Calculated properties

DFT (r2SCAN) gives rutile VO2 (P42/mnm) an electronic density of states near the Fermi level (within about 0.4 eV) of 0.468 states/eV per atom, a spin polarisation near the Fermi level of 99.61 % and a maximum spin magnetic moment on a single atom of 0.902 Bohr magnetons. SCAN gives Sr2Pd2In (C2/c) an electronic density of states near the Fermi level (within about 0.4 eV) of 0.430 states/eV per atom. DFT-PBE gives a neutral silicon vacancy (VSi) (site 3 of 5) in Co₄NiSi₁₀ (C2/m, No. 12) (45-atom supercell) an electronic density of states near the Fermi level (within about 0.4 eV) of 0.329 states/eV per atom. DFT (r2SCAN) predicts that TiSi2TaC4 (P3m1) (remark: doubtful: the average over energy may be far from the value at the Fermi level itself, and can even change the other way) has an electronic density of states near the Fermi level (within about 0.4 eV) of 0.206 states/eV per atom. DFT-PBE gives a neutral Pt-on-Li antisite in NaLiPt4 (F-43m) (24-atom cell) an electronic density of states near the Fermi level (within about 0.4 eV) of 0.586 states/eV per atom. DFT-PBEsol gives a neutral boron interstitial (Bᵢ) in HfTiGeSi₃ (C2, No. 5) (36-atom supercell) an electronic density of states near the Fermi level (within about 0.4 eV) of 0.295 states/eV per atom. DFT (LDA) gives indium on the zinc site (In_Zn) (8-fold site) in V₄Zn₅ (I4/mmm, No. 139) (x_In = 10%) (remark: doubtful: the average over energy may be far from the value at the Fermi level itself, and can even change the other way) an electronic density of states near the Fermi level (within about 0.4 eV) of 0.619 states/eV per atom. DFT-PBEsol predicts that gallium on the silicon site (GaSi) in TaSiC₂ (P3m1, No. 156) (substitution level 1/9) has an electronic density of states near the Fermi level (within about 0.4 eV) of 0.402 states/eV per atom.